Simulation summary

formula  theory  Sn-L bond length in the reactant (L = leaving ligand, bound through H) [angstrom]  total Wiberg-Mayer bond order to the leaving ligand  inverse compliance constant of the breaking bond [N/m]  Bader charge of the leaving ligand in the reactant [e]  De to unrelaxed fragments [kJ mol⁻¹]
gas-phase reaction SnH3 → SnH2 + H  PBE0-D3(BJ)  1.716  0.96  209  -0.34  241
gas-phase reaction SnH2 → SnH + H  PBE0-D3(BJ)  1.774  0.97  176  -0.42  269
the gas-phase reaction SnH(NMe2)3 → Sn(NMe2)3 + H  PBE0-D3(BJ)  1.714  0.87  212  -0.35  306